Compound & Space group & Case & Method & Remark & Result \\
\hline
BaNdGaO4 & P212121 & Mg on Nd's site & r²SCAN with HSE06 band edges & further charges may be stable; 4f levels left out & (2+/0) transition level above the valence band 0.77 eV; (2+/0) transition level below the conduction band 4.70 eV; (0/-) acceptor level above the valence band 1.10 eV; (0/-) acceptor level below the conduction band 4.37 eV \\
aluminum arsenide & - & Ga diffusing interstitially, +1 charge state & hybrid DFT (HSE06) & - & three-dimensional diffusion barrier 1.36 eV \\
InGaZnO4 & P2/m & N on O's site next to Si on Ga's site, an ordered alloy & DFT (r2SCAN) & - & lowest energy found relative to the nearest-neighbour configuration for defects 3.94 Å apart in charge state 0 0.14 eV; lowest energy found relative to the nearest-neighbour configuration for defects 4.09 Å apart in charge state 0 0.19 eV; lowest energy found relative to the nearest-neighbour configuration for defects 5.03 Å apart in charge state 0 0.38 eV \\
monoclinic YMn8Fe4 & Cm & (001) surface, 2 Mn termination above 2 Mn and 2 Fe & DFT (r2SCAN) & - & vacuum work function 3.78 eV \\
chalcopyrite copper indium telluride & - & Mg substituting for Cu (Mg_Cu) & hybrid DFT (HSE06) & further charges may be stable & (+/0) donor level above the valence band 1.02 eV; (+/0) donor level below the conduction band 0.00 eV \\
orthorhombic Ba3TaAs3O & Pnma & (001) surface, Ba3As termination above 2 As & r²SCAN+rVV10 & - & γ_surf 0.43 J/m^2 \\
hexagonal La3CuSiS7 & P6_3 & Cu vacancy defect (Vac_Cu), in the growth environment that most promotes this defect & r²SCAN with HSE06 band edges & further charges may be stable & energy of formation for net charge +1 with the electron chemical potential at the VBM 0.77 eV; energy of formation for net charge 0 with the electron chemical potential at the VBM 0.90 eV; energy of formation for net charge -1 with the electron chemical potential at the VBM 1.32 eV \\
hexagonal Sc2Fe3Al & P6_3/mmc & (10-10) surface, Sc2Fe termination above 2 Fe & DFT (r2SCAN) & - & vacuum work function 3.61 eV \\
monoclinic K4Ti3S14 & C2/c & (10-1) surface, S termination above K, from the bulk band edges & DFT (r2SCAN) & - & electron affinity 3.34 eV \\
triclinic RuP3 & P-1 & H interstitial (H_i) & r²SCAN with HSE06 band edges & - & (+/-) transition level above the valence band 1.68 eV; (+/-) transition level below the conduction band 0.25 eV \\
PbFCl-type praseodymium oxychloride & - & (103) surface, Cl termination above PrO, from the bulk band edges & hybrid DFT (HSE06) & 4f levels left out & electron affinity 1.15 eV \\
Sr6Al7O16F & I-42d & interstitial F & hybrid DFT (HSE06) & further charges may be stable & (0/-) acceptor level above the valence band 0.79 eV; (0/-) acceptor level below the conduction band 4.47 eV \\